Q: What does BLYP give for corundum-type Co4Nb2O9 (remark: in its own antiferromagnetic order)?
A: The net magnetic moment is 0.00 μB/atom.